Simulation summary

formula	symmetry	system	theory	remark	result
4H-Ag	P63/mmc	+1.2% uniaxial strain along [11-20]	TM	-	average DOS within approximately ±0.2 eV of the Fermi level 0.276 states/eV per atom; average v$_{F}$ 13.37 10⁵ m/s; strain energy per atom 0.897 meV atom⁻¹; uniaxial stress (+ tensile, − compressive) 1.338 GPa
Cu$_{3}$O	P$\bar{3}$1m, No. 162	at 6 GPa	r2SCAN-L	-	average DOS within approximately ±0.2 eV of the Fermi level 0.221 states/eV per atom
NbIn$_{2}$	P4/mmm, No. 123	-	DFT-r2SCAN	-	average DOS within approximately ±0.2 eV of the Fermi level 0.338 states/eV per atom; average v$_{F}$ 6.270 10⁵ m/s; polarization-averaged intraband plasma energy 4.248 eV; intraband plasma frequency ω$_{p}$ (E ∥ ab) 5.031 eV; Drude plasma frequency for light polarized along c 1.876 eV; direction-averaged ρλ 19.33 10⁻¹⁶ Ω m²
Ni3Sn	P63/mmc	-0.8% biaxial strain in the (0001) plane	LDA+SOC	-	average DOS within approximately ±0.2 eV of the Fermi level 0.575 states/eV per atom
CaLa$_{2}$PtO	P4/mmm, No. 123	-	DFT-r2SCAN	-	average DOS within approximately ±0.2 eV of the Fermi level 0.675 states/eV per atom; polarization-averaged intraband plasma energy 4.316 eV; intraband plasma frequency ω$_{p}$ (E ∥ ab) 4.066 eV; Drude plasma frequency for light polarized along c 4.776 eV; direction-averaged ρλ 13.88 10⁻¹⁶ Ω m²; ρ$_{0λ}$ within the basal plane 15.61 10⁻¹⁶ Ω m²
ZnMnP	P4/nmm, No. 129	-	DFT (LDA)	doubtful: it relaxed to a cell whose proportions differ from the given one's by over 8%	average DOS within approximately ±0.2 eV of the Fermi level 0.674 states/eV per atom; spin polarisation of the electronic states near the Fermi level -10.99 %; maximum local spin moment 0.280 μ_B
In	I4/mmm, No. 139	+3% (100) biaxial strain	HISS	-	average DOS within approximately ±0.2 eV of the Fermi level 0.379 states/eV per atom; average v$_{F}$ 17.66 10⁵ m/s
Y$_{2}$FeZnC	P4/mmm, No. 123	uniaxially strained by +1.2% along [110]	DFT-HSE06	-	average DOS within approximately ±0.2 eV of the Fermi level 0.319 states/eV per atom; strain energy per atom 0.891 meV atom⁻¹; uniaxial stress (+ tensile, − compressive) 1.382 GPa
ScPb	Cmcm, No. 63	-	DFT-PBEsol	-	average DOS within approximately ±0.2 eV of the Fermi level 0.636 states/eV per atom; average v$_{F}$ 4.223 10⁵ m/s
Zr$_{2}$FeGe	P2$_{1}$/m, No. 11	-	AM05	-	average DOS within approximately ±0.2 eV of the Fermi level 0.709 states/eV per atom
Ti$_{2}$InN MAX phase	-	-	DFT (LDA)	-	average DOS within approximately ±0.2 eV of the Fermi level 0.562 states/eV per atom
CuAsS	Pmn2$_{1}$, No. 31	-	BEEF-vdW	-	average DOS within approximately ±0.2 eV of the Fermi level 0.344 states/eV per atom